r2SCAN+U+rVV10 predicts that Ni3SnO5 (P-1) has an atomic volume of 10.1 Å3/atom.
r2SCAN predicts that ScFePt2 (I4/mmm) has a calculated band gap Eg of 0.00 eV.
r2SCAN gives Sr6(O2)7 (P-1) an E_form of -1.84 eV atom⁻¹.
r2SCAN+U gives MgTi3O4 (C2/m) a mass density of 4.46 g/cc and an energy relative to competing phases of 81 meV/atom.
r2SCAN gives Mn2Rh3O7(OH) (P2_1/m) a shear modulus μ of 71 GPa and a Young's modulus of 191 GPa.
r2SCAN gives Ca2NiCoN2 (Pmmm) a calculated band gap Eg of 0.15 eV.
PBEsol+DMFT at 600 K, paramagnetic gives CrTa17N9 (P1) an instantaneous local moment from dynamical mean-field theory of 3.11 μB and a long-lived local magnetic moment (DMFT) of 2.58 μB.
PBEsol+DMFT at 600 K with J = 1.05 eV and a fixed double counting gives Fe4GaS8 (F-43m) (j: 1.05, double counting: fixed, bands: pbesol, kelvin: 600) a share of the density of states projected onto magnetic ions at the poorer gap edge in dynamical mean-field theory (0 if there is no gap or a wide band sets it) of 0.00 %.
r2SCAN+DMFT at 600 K with J = 0.35 eV and a fixed double counting, paramagnetic predicts that CrAl3C3 (R3m) (j: 0.35, double counting: fixed, bands: r2scan, kelvin: 600) has a PM-state E_gap (DMFT) of 0.0 eV, a largest screened local moment along one axis from paramagnetic DMFT of 0.92 μB and a maximum DMFT instantaneous local moment √⟨m_z²⟩ of 1.90 μB.
PET-OMat, harmonic, on a structure that the potential relaxed and DFT didn't predicts that Sr4CaSi2 (C2/m) has a lowest zone-center optical phonon frequency (MLIP, imaginary shown as negative) of 14 1/cm, a highest Γ-point phonon frequency without LO-TO splitting (machine-learning potential) of 239 1/cm, a lowest phonon frequency at cell-doubling wavevectors from a machine-learning potential (negative if imaginary) of -12 1/cm, a most negative phonon frequency (MLIP, 0 if no imaginary modes) of -12 1/cm and a maximum phonon frequency (machine-learning potential) of 252 1/cm.
r2SCAN+U+rVV10 predicts that CuMnVO4 (Pnma) has a max. atomic moment of 4.09 μB, a net magnetization of 0.00 T and an energy advantage of parallel spin alignment over the best alternative arrangement of -32 meV per magnetic atom.
r2SCAN+U gives Mg2CoO4 (P4122) a calculated band gap Eg of 1.37 eV.
r2SCAN+rVV10 gives LaYNiS5 (P-1) a mass density of 4.53 g/cc, an energy relative to competing phases of 92 meV/atom, a cohesive energy per atom of 5.25 eV atom⁻¹ and a density of states at the Fermi level of 0.14 per eV per atom.
HSE06 gives ordered BiSbTe0.5Se2.5 (Pm) a calculated minimum direct band gap of 0.55 eV.
r2SCAN predicts that Cr6B (P42/nmc) has a magnetic moment of 0.00 Bohr magnetons per atom.
r2SCAN predicts that SrBe3O4 (P-62c) has a B0 of 148 GPa.
r2SCAN+rVV10 gives PtN2O7 (P-1) an E_form of -0.32 eV atom⁻¹.
r2SCAN+U predicts that Bi2FeO6 (P-3) has a magnetic moment of 0.00 Bohr magnetons per atom.
r2SCAN+U predicts that BaYCuFeO5 (I4/mmm) has a max. atomic moment of 3.69 μB, a net magnetization of 0.00 T and an energy advantage of parallel spin alignment over the best alternative arrangement of -176 meV per magnetic atom.
r2SCAN+U gives Cr2WO6 (P321) a magnetic moment of 0.67 Bohr magnetons per atom.
PBEsol gives W3MnC4 (P-6m2) a magnetic moment of 0.00 Bohr magnetons per atom.
r2SCAN+U gives LuCu6O8 (Pm-3) (remark: the magnetic order is undecided) a magnetic moment of 0.00 Bohr magnetons per atom.
r2SCAN predicts that Ca2TiReO6 (P-1) has an E_form of -2.83 eV atom⁻¹.
r2SCAN+U predicts that BiFe4SbO9 (Pmc2_1) has a shear modulus μ of 45 GPa and a Young's modulus of 117 GPa.
r2SCAN+DMFT at 600 K with a fixed double counting, paramagnetic predicts that VPd6Sn (P4/mmm) (double counting: fixed, bands: r2scan, kelvin: 600) has a PM-state E_gap (DMFT) of 0.0 eV, a largest screened local moment along one axis from paramagnetic DMFT of 1.55 μB and a maximum DMFT instantaneous local moment √⟨m_z²⟩ of 2.32 μB.
G0W0 from r2SCAN gives beta-Li3PO4 (Pmn21) a calculated minimum direct gap minus fundamental gap from G0W0, excluding exciton binding of 0.13 eV.
r2SCAN gives CaVO3F (Pnma) a mass density of 3.72 g/cc, an energy relative to competing phases of 37 meV/atom and a cohesive energy per atom of 5.83 eV atom⁻¹.
SCAN predicts that K4(OCN)Br3 (Pnma) has a calculated minimum direct band gap of 4.82 eV and a calculated band gap in the presence of spin-orbit coupling of 4.71 eV.
r2SCAN gives LiTa3Ir3AlSn2 (Imm2) an E_form of -0.67 eV atom⁻¹.
r2SCAN predicts that Nb6Mn6Ge4BAs (P-62m) has a B0 of 160 GPa.
r2SCAN predicts that InGaO (Pbca) has an atomic volume of 19.0 Å3/atom.
r2SCAN gives GaGe3N5 (Pnma) an atomic volume of 12.4 Å3/atom.